First-principles data

[r2SCAN] Ba4FeZnN2 (P4/mmm): mean imaginary relative permittivity ε″ due to interband transitions in the 800–2500 nm range = 10.7, volume-normalized absorption cross-section of a small spherical particle in water, averaged over λ = 700–1350 nm = 10.3 μm² per μm³, volume-normalized absorption cross-section of a small spherical particle in water, averaged over λ = 400–700 nm = 27.1 μm² per μm³
[r2SCAN] Ta2Zn3Ga14Ge (R-3m): mean imaginary relative permittivity ε″ due to interband transitions in the 800–2500 nm range = 80.3, volume-normalized absorption cross-section of a small spherical particle in water, averaged over λ = 700–1350 nm = 2.2 μm² per μm³, volume-normalized absorption cross-section of a small spherical particle in water, averaged over λ = 400–700 nm = 6.9 μm² per μm³
[r2SCAN] Sr2CaLaIr (P4/mmm): mean imaginary relative permittivity ε″ due to interband transitions in the 800–2500 nm range = 27.3, volume-normalized absorption cross-section of a small spherical particle in water, averaged over λ = 700–1350 nm = 8.8 μm² per μm³, volume-normalized absorption cross-section of a small spherical particle in water, averaged over λ = 400–700 nm = 32.0 μm² per μm³
[r2SCAN] Na5Sb (Pmmn): mean imaginary relative permittivity ε″ due to interband transitions in the 800–2500 nm range = 14.4, volume-normalized absorption cross-section of a small spherical particle in water, averaged over λ = 700–1350 nm = 10.4 μm² per μm³, volume-normalized absorption cross-section of a small spherical particle in water, averaged over λ = 400–700 nm = 29.0 μm² per μm³
[r2SCAN] TiRuIr6 (Fm-3m): mean imaginary relative permittivity ε″ due to interband transitions in the 800–2500 nm range = 61.0, volume-normalized absorption cross-section of a small spherical particle in water, averaged over λ = 700–1350 nm = 2.9 μm² per μm³, volume-normalized absorption cross-section of a small spherical particle in water, averaged over λ = 400–700 nm = 7.4 μm² per μm³
[r2SCAN] Rh2Ir (P63/mmc): mean imaginary relative permittivity ε″ due to interband transitions in the 800–2500 nm range = 93.6, volume-normalized absorption cross-section of a small spherical particle in water, averaged over λ = 700–1350 nm = 1.4 μm² per μm³, volume-normalized absorption cross-section of a small spherical particle in water, averaged over λ = 400–700 nm = 6.7 μm² per μm³
[r²SCAN+rVV10] PtAuTe4 (P2/m): mean imaginary relative permittivity ε″ due to interband transitions in the 800–2500 nm range = 50.0, volume-normalized absorption cross-section of a small spherical particle in water, averaged over λ = 700–1350 nm = 3.3 μm² per μm³, volume-normalized absorption cross-section of a small spherical particle in water, averaged over λ = 400–700 nm = 15.7 μm² per μm³
[r2SCAN] YMnC2 (Cmcm): mean imaginary relative permittivity ε″ due to interband transitions in the 800–2500 nm range = 20.1, volume-normalized absorption cross-section of a small spherical particle in water, averaged over λ = 700–1350 nm = 5.7 μm² per μm³, volume-normalized absorption cross-section of a small spherical particle in water, averaged over λ = 400–700 nm = 14.1 μm² per μm³
[r2SCAN] MgTi2N3 (Immm): mean imaginary relative permittivity ε″ due to interband transitions in the 800–2500 nm range = 4.0, volume-normalized absorption cross-section of a small spherical particle in water, averaged over λ = 700–1350 nm = 18.8 μm² per μm³, volume-normalized absorption cross-section of a small spherical particle in water, averaged over λ = 400–700 nm = 10.3 μm² per μm³
[r2SCAN] Sm4MgRh (F-43m): mean imaginary relative permittivity ε″ due to interband transitions in the 800–2500 nm range = 46.3, volume-normalized absorption cross-section of a small spherical particle in water, averaged over λ = 700–1350 nm = 5.4 μm² per μm³, volume-normalized absorption cross-section of a small spherical particle in water, averaged over λ = 400–700 nm = 16.2 μm² per μm³
[r2SCAN] Zr4Mo (C2/m): mean imaginary relative permittivity ε″ due to interband transitions in the 800–2500 nm range = 59.5, volume-normalized absorption cross-section of a small spherical particle in water, averaged over λ = 700–1350 nm = 3.9 μm² per μm³, volume-normalized absorption cross-section of a small spherical particle in water, averaged over λ = 400–700 nm = 13.9 μm² per μm³
[r2SCAN] PtGaAl (F-43m): mean imaginary relative permittivity ε″ due to interband transitions in the 800–2500 nm range = 20.8, volume-normalized absorption cross-section of a small spherical particle in water, averaged over λ = 700–1350 nm = 1.5 μm² per μm³, volume-normalized absorption cross-section of a small spherical particle in water, averaged over λ = 400–700 nm = 40.3 μm² per μm³